Computed values

Crystal & Symmetry & System & Functional & E$_{ads}$ of CO (RPBE) [eV] \\
\hline
monoclinic InSn$_{4}$Bi & #12 & (111) surface plane & RPBE & 0.02 \\